Compound	Symmetry	Case	expt.	Functional	Remark	Result
Pt₂In₃	P3̄m1	hafnium incorporated on the indium sublattice (HfIn) (11-fold site), x_Hf = 11.1%	-	r2SCAN	-	cell parameter a 4.573 Å; c lattice constant 5.593 Å; avg. dopant–NN distance (11 neighbors) 3.004 Å; volume change per atom 0.702 %
Ba₅CrN₅	C2/m	-	-	r2SCAN	-	cell parameter a 10.59 Å; lattice constant b 11.73 Å; c lattice constant 9.462 Å
Cs₂MoBr₆	Fm3̄m	-	a = 10.7 Å (cubic)	r2SCAN	-	cell parameter a 10.81 Å
CdZnTe₂	P4̄m2	-	-	HSE06	-	cell parameter a 4.497 Å; c lattice constant 12.71 Å
ZrMn₆Sn₆	P6/mmm	cadmium incorporated on the tin sublattice (CdSn) (site 2 of 3), substitution level 1/18	-	PBEsol	-	cell parameter a 5.310 Å; c lattice constant 8.855 Å; avg. dopant–NN distance (6 neighbors) 2.748 Å; volume change per atom -0.102 %
Ti2Ir9Ni	P4/mmm	-	-	r2SCAN	-	cell parameter a 3.823 Å; c lattice constant 11.50 Å
W₂RhCo	I4/mmm	zirconium incorporated on the tungsten sublattice (ZrW), substitution level 1/16	-	r2SCAN	-	cell parameter a 3.817 Å; c lattice constant 7.656 Å; avg. dopant–NN distance (12 neighbors) 2.761 Å; volume change per atom 1.126 %
TiPd2	I4/mmm	V substituting for Pd, 1 in 18	-	r2SCAN	-	cell parameter a 3.236 Å; c lattice constant 8.755 Å; avg. dopant–NN distance (14 neighbors) 2.885 Å; volume change per atom 0.369 %
Rb₂CaMgSb₂	P4̄m2	-	-	r2SCAN	-	cell parameter a 5.122 Å; c lattice constant 8.566 Å
WSiC₂	R3m	germanium incorporated on the carbon sublattice (GeC) (site 3 of 8), x_Ge = 3.12%	-	r2SCAN	-	cell parameter a 3.123 Å; c lattice constant 66.61 Å; avg. dopant–NN distance (4 neighbors) 2.496 Å; volume change per atom 1.404 %
Cd₃HgSe₄	Cm	-	-	HSE06	-	cell parameter a 7.537 Å; lattice constant b 4.354 Å; c lattice constant 14.42 Å; density ρ 6.087 g/cc; average nearest-neighbour interatomic distance 2.663 Å; mean Cd–neighbor distance (4 nearest neighbors) 2.662 Å
Sc6ZnSnN8	P-42m	Hf substituting for Sc (site 2 of 3), 1 in 12	-	r2SCAN	-	cell parameter a 4.892 Å; c lattice constant 9.662 Å; avg. dopant–NN distance (4 neighbors) 2.059 Å; volume change per atom 0.737 %
La₂Au₃	I4/mmm	-	-	r2SCAN	-	cell parameter a 3.864 Å; c lattice constant 16.85 Å
NaO2Br	P21/c	-	-	HSE06	-	cell parameter a 4.397 Å; lattice constant b 11.30 Å; c lattice constant 6.508 Å; density ρ 3.119 g/cc; average nearest-neighbour interatomic distance 1.884 Å; cell angle beta (conventional cell) 117.3 deg
Sr₂RuAlO₆	Fm3̄m	barium incorporated on the strontium sublattice (BaSr), substitution level 1/8	-	r2SCAN	not the ground state	cell parameter a 7.731 Å; avg. dopant–NN distance (12 neighbors) 2.771 Å; volume change per atom 0.954 %
D019 Ti₃In	P6₃/mmc	-	a = 5.92 Å (D0_19 (Ni3Sn type), 298 K, X-ray diffraction)	r2SCAN	-	cell parameter a 5.900 Å; c lattice constant 4.771 Å
CaMg₂Cu₂	P1̄	-	-	PBEsol	-	cell parameter a 4.014 Å; lattice constant b 5.176 Å; c lattice constant 5.543 Å; density ρ 3.440 g/cc; average nearest-neighbour interatomic distance 2.641 Å; mean Ca–neighbor distance (6 nearest neighbors) 3.028 Å
Pd₂Al	Pnma	gallium incorporated on the palladium sublattice (GaPd) (site 2 of 2), substitution level 1/16	-	r2SCAN	-	cell parameter a 5.470 Å; lattice constant b 4.019 Å; c lattice constant 7.870 Å; avg. dopant–NN distance (13 neighbors) 2.791 Å; volume change per atom 0.567 %
TiAu₄	C2/m	lithium incorporated on the gold sublattice (LiAu), substitution level 1/24	-	r2SCAN	-	cell parameter a 9.223 Å; lattice constant b 3.981 Å; c lattice constant 6.516 Å; avg. dopant–NN distance (12 neighbors) 2.848 Å; volume change per atom -0.673 %
In₂Ga₃Al₃P₈	Pm	germanium incorporated on the indium sublattice (GeIn) (site 1 of 2), substitution level 1/4	-	r2SCAN	-	cell parameter a 6.830 Å; lattice constant b 3.917 Å; c lattice constant 13.02 Å; avg. dopant–NN distance (4 neighbors) 2.419 Å; volume change per atom -0.992 %
In₂SnS	I4̄2d	germanium incorporated on the tin sublattice (GeSn), substitution level 1/8	-	r2SCAN	-	cell parameter a 6.208 Å; c lattice constant 12.72 Å; avg. dopant–NN distance (4 neighbors) 2.638 Å; volume change per atom -1.400 %
AlB2-type MgB₂	P6/mmm	zirconium incorporated on the magnesium sublattice (ZrMg), substitution level 1/24	-	r2SCAN	-	cell parameter a 3.073 Å; c lattice constant 3.516 Å; avg. dopant–NN distance (12 neighbors) 2.503 Å; volume change per atom 0.487 %
TaNb₇P₈	Cmm2	-	-	r2SCAN	-	cell parameter a 6.676 Å; lattice constant b 6.681 Å; c lattice constant 11.43 Å
K₂LaO₆At	Fm3̄m	selenium incorporated on the astatine sublattice (SeAt), substitution level 1/4	-	r2SCAN	-	cell parameter a 8.597 Å; avg. dopant–NN distance (6 neighbors) 1.824 Å; volume change per atom -2.492 %